At the hybrid DFT (HSE06) level, Mg2CoZn2Ag in C2/m shows a mean atomic volume of 15.9 Å³/atom.
At the MACE-MPA-0 (machine-learned potential) level, TaNb2Sb3 in Imm2 (at 1.5 GPa) shows a lowest zone-centre optic mode frequency (negative when imaginary) of 45.21 1/cm.
According to hybrid DFT (HSE06), LaPtGe3 in I4mm (+3% uniaxial strain along [001], other dimensions held) has a calculated energy band gap of 0.00 eV.
At the AM05 level, In2Ga3P3O3 in Pmm2 shows a calculated min. direct gap of 0.568 eV.